Within r2SCAN, Hf2MoNi (space group P4/mmm, #123) is found to have a resistivity times mean free path along worst axis of 15.3 ×10⁻¹⁶ Ω m².

Na2Pd3Si (space group R-3m, #166) was studied in r2SCAN, where its resistivity times mean free path along worst axis equals 19.4 ×10⁻¹⁶ Ω m².

Within r2SCAN, Hf5Ru6Sb (space group Immm) is found to have a resistivity times mean free path along worst axis of 34.8 ×10⁻¹⁶ Ω m².

Au6Ga2Al (space group P-62m, #189) was studied in r2SCAN, where its resistivity times mean free path along worst axis equals 12.4 ×10⁻¹⁶ Ω m².

Ca8Bi5S (space group I-4, #82) was studied in r²SCAN+rVV10, where its resistivity times mean free path along worst axis equals 54.3 ×10⁻¹⁶ Ω m².

Within r2SCAN, Mg4TaPt5 (space group P4/mmm) is found to have a resistivity times mean free path along worst axis of 14.6 ×10⁻¹⁶ Ω m².

Sc7Mg2 (space group P-31m, #162) was studied in r2SCAN, where its resistivity times mean free path along worst axis equals 42.2 ×10⁻¹⁶ Ω m² and its spin polarisation of current equals -10 %.

HfIn3 (space group I4/mmm, #139) was studied in r2SCAN, where its resistivity times mean free path along worst axis equals 19.3 ×10⁻¹⁶ Ω m².

Within r2SCAN, Ca8MgPd2 (space group C2/m, #12) is found to have a resistivity times mean free path along worst axis of 25.8 ×10⁻¹⁶ Ω m².

Within r2SCAN, ordered Ti2Sn0.5Si0.5C (space group P-6m2, #187) is found to have a resistivity times mean free path along worst axis of 28.8 ×10⁻¹⁶ Ω m².

Within r2SCAN, Y4Pt2O (space group P2_1/m, #11) is found to have a resistivity times mean free path along worst axis of 40.5 ×10⁻¹⁶ Ω m².

Within r2SCAN, Rh2AuBe3 (space group P4/mmm) is found to have a resistivity times mean free path along worst axis of 22.4 ×10⁻¹⁶ Ω m².